Calculations on Mn incorporated on the Co sublattice in full-Heusler Co2FeAl (1 of 16 replaced) with PBEsol yield a density of states within about 0.4 eV of the Fermi energy of 0.499 states/eV per atom, a spin polarization near the Fermi level of 5.56 %, a total magnetization of the cell of 37.69 Bohr magnetons and a largest atomic spin magnetic moment of 2.746 Bohr magnetons. With MACE-MPA-0 (machine-learned potential), we obtain for neutral antisite Nb on the Br sublattice (site 1 of 3) in orthorhombic Cs5Nb2S4Br9 (#71) (40-site supercell, all Δμ = 0 relative to the elemental phases) a ΔEf of 8.55 eV. Calculations on Re incorporated on the In sublattice in damiaoite (PtIn2) (1 of 16 replaced) with PBEsol yield a density of states within about 0.4 eV of the Fermi energy of 0.482 states/eV per atom. Calculations on cubic TaPtIn (#216) with r2SCAN+SOC yield an electron band mass of 0.31 m₀. Calculations on a neutral vacancy on the Ge sublattice (site 4 of 10) in monoclinic Ge10SiC (#8) (36-atom simulation cell) with r2SCAN yield a density of states within about 0.4 eV of the Fermi energy of 0.205 states/eV per atom. Calculations on a neutral Co vacancy in V2CoNiSi2 (P-4m2) (24-atom cell) with PBEsol yield a density of states within about 0.4 eV of the Fermi energy of 0.858 states/eV per atom and a largest atomic spin magnetic moment of 0.000 Bohr magnetons. Calculations on orthorhombic Mg6Zr3Sc5 (#38) with PBEsol yield a ΔHf of -0.05 eV/atom. With MACE-MPA-0 (machine-learned potential), we obtain for In incorporated on the Hg sublattice in trigonal CsRbCdHgSb2 (#156) (1 of 4 replaced) a substitution energy E_sub of 0.38 eV.